Q: What does r2SCAN meta-GGA give for hexagonal AlPd₂Ti in P6₃/mmc, #194?
A: The density of electronic states g(E) within roughly 0.4 eV on either side of the Fermi level is 0.616 states/eV per atom.

Q: What does r2SCAN meta-GGA give for A15 PtNb₃?
A: The density of electronic states g(E) within roughly 0.4 eV on either side of the Fermi level is 1.068 states/eV per atom.

Q: What does rVV10 give for a sheet of GaAlSeS (two layers, turned 180°, Se over Se) (remark: doubtful)?
A: The CBM depth below vacuum is 3.59 eV.

Task: estimate the PBEsol+D3(BJ) result for CsSbTe2 in R3m.
Answer: electron effective mass m* 0.14 m0

Q: What does SCAN give for Mg2ZrTiO6 in R3 (1 + 1 superlattice) (remark: doubtful: it includes the strain energy of another functional's geometry)?
A: The heat of formation is -3.38 eV/atom.

Q: What does PBE0 give for tetragonal AuCuBa₄As₂ in P4/nmm, #129 (2/2 superlattice)?
A: The theoretical Eg is 1.37 eV.

Task: estimate the MACE-MPA-0 (machine-learned potential) result for monoclinic SnPb₃SeSTe₂ in Cm, #8 (1/1 superlattice).
Answer: volume 31.6 Å^3/atom

Task: estimate the DFT (PBEsol) result for tetragonal Au₂WTaZr₄ in P4/mmm, #123 (1/1 superlattice).
Answer: heat of formation -0.27 eV/atom